Simulation summary

Crystal & Symmetry & Case & Theory & Remark & Result \\
\hline
HfTiN & Cmmm & -1.5% uniaxial strain along [100] & r²SCAN & - & density of states within about 0.2 eV of the Fermi level 0.427 states/eV per atom; energy relative to the unstrained cell 3.433 meV/atom; uniaxial stress, positive in tension -5.316 GPa \\
NbCrHfN$_{3}$ & I4mm, No. 107 & - & GGA-PBE & - & density of states within about 0.2 eV of the Fermi level 0.393 states/eV per atom; spin polarisation near the Fermi level 7.39 %; largest spin moment on one atom 2.436 μB; Drude plasma energy (mean over directions) 6.162 eV; Drude plasma energy (in the basal plane) 7.393 eV; resistivity times mean free path, ρλ (mean over directions) 9.271 10⁻¹⁶ Ω m² \\
NbHfN$_{2}$ & P$\bar{6}$m2, No. 187 & on the lattice of HfMoN2 & DFT-LDA & - & density of states within about 0.2 eV of the Fermi level 0.484 states/eV per atom; mean Fermi velocity 5.498 10⁵ m/s \\
PtNiGeSi & P21/m & +1.5% uniaxial strain along [010] & AM05 & - & density of states within about 0.2 eV of the Fermi level 0.366 states/eV per atom; energy relative to the unstrained cell 1.125 meV/atom; uniaxial stress, positive in tension 1.480 GPa \\
Pr3InN & Pm-3m & -1.6% biaxial strain parallel to (001) & GGA-PBEsol & - & density of states within about 0.2 eV of the Fermi level 4.694 states/eV per atom; spin polarisation near the Fermi level 86.88 %; largest spin moment on one atom 1.978 μB; energy relative to the unstrained cell 4.261 meV/atom; mean in-plane stress, positive in tension -2.493 GPa \\
hcp Ta & P63/mmc & - & r²SCAN & - & density of states within about 0.2 eV of the Fermi level 1.238 states/eV per atom; mean Fermi velocity 4.838 10⁵ m/s; energy relative to the bcc structure 294.6 meV/atom \\
gallium antimonide & I$\bar{4}$m2, No. 119 & - & RPBE & - & density of states within about 0.2 eV of the Fermi level 0.425 states/eV per atom; mean Fermi velocity 11.29 10⁵ m/s \\
PbGe$_{2}$SnTe$_{5}$ & P3m1, No. 156 & at 0.5 GPa & r2SCAN+rVV10 & doubtful & density of states within about 0.2 eV of the Fermi level 0.390 states/eV per atom \\
AgCo & R$\bar{3}$m, No. 166 & - & GGA-PBE & - & density of states within about 0.2 eV of the Fermi level 0.997 states/eV per atom; mean Fermi velocity 3.523 10⁵ m/s; spin polarisation near the Fermi level -70.55 %; largest spin moment on one atom 1.826 μB \\
niobium disulfide & P$\bar{3}$m1, No. 164 & - & DFT-LDA & - & density of states within about 0.2 eV of the Fermi level 0.540 states/eV per atom; mean Fermi velocity 4.885 10⁵ m/s \\
TiRuBi & P-62m & at 2 GPa & GGA-PBEsol & - & density of states within about 0.2 eV of the Fermi level 0.886 states/eV per atom \\
PtRhP$_{2}$F$_{2}$ & P3m1, No. 156 & at 1.5 GPa & GGA-PBE & - & density of states within about 0.2 eV of the Fermi level 0.388 states/eV per atom \\
Mo$_{2}$NbTaAs$_{4}$ & Pm, No. 6 & -1.2% biaxial strain in the (001) plane & GGA-PBE & - & density of states within about 0.2 eV of the Fermi level 0.584 states/eV per atom; energy relative to the unstrained cell 3.083 meV/atom; mean in-plane stress, positive in tension -2.348 GPa \\
Ti2RuCu & P21/m & - & DFT-LDA & - & density of states within about 0.2 eV of the Fermi level 0.824 states/eV per atom \\
fluorite-type Sn$_{2}$Pt & - & - & GGA-PBE & - & density of states within about 0.2 eV of the Fermi level 0.367 states/eV per atom; shear modulus (Hill average) 22.64 GPa; Young's modulus (Hill average) 62.75 GPa; elastic constant C11 133.3 GPa; elastic constant C12 70.74 GPa; elastic constant C44 18.19 GPa \\
palladium monosilicide & P4/nmm, No. 129 & - & MS2 & - & density of states within about 0.2 eV of the Fermi level 0.243 states/eV per atom; mean Fermi velocity 7.387 10⁵ m/s \\
TaPt$_{2}$Si & Pmc2$_{1}$, No. 26 & +0.75% uniaxial strain along [001] & r²SCAN & - & density of states within about 0.2 eV of the Fermi level 0.449 states/eV per atom \\
Ni$_{2}$CaAs$_{2}$ & I4/mmm, No. 139 & - & GGA-PBEsol & - & density of states within about 0.2 eV of the Fermi level 0.506 states/eV per atom \\
AuLuGe & P6$_{3}$mc, No. 186 & +1% uniaxial strain along [0001] & SCAN & doubtful & density of states within about 0.2 eV of the Fermi level 0.119 states/eV per atom \\
TlCuPb$_{2}$O$_{5}$ & P4/mmm, No. 123 & - & AM05+U & - & density of states within about 0.2 eV of the Fermi level 0.426 states/eV per atom \\
Mn$_{2}$Bi$_{2}$O$_{3}$Se$_{2}$ & I4/mmm, No. 139 & +3% uniaxial strain along [100] & GGA-PBE & not the ground state & density of states within about 0.2 eV of the Fermi level 0.318 states/eV per atom; spin polarisation near the Fermi level 2.74 %; largest spin moment on one atom 3.562 μB; energy relative to the unstrained cell 4.330 meV/atom; uniaxial stress, positive in tension 2.682 GPa \\
TiCdO$_{2}$Se & P4/mmm, No. 123 & on the lattice of CdTiO2S & optB86b-vdW & - & density of states within about 0.2 eV of the Fermi level 0.147 states/eV per atom \\
tungsten disilicide & Immm, No. 71 & on the lattice of TiSi2 & PBE+SOC & - & density of states within about 0.2 eV of the Fermi level 0.304 states/eV per atom; mean Fermi velocity 5.772 10⁵ m/s \\
NbSiC2 & P3m1 & - & GGA-PBE & - & density of states within about 0.2 eV of the Fermi level 0.255 states/eV per atom \\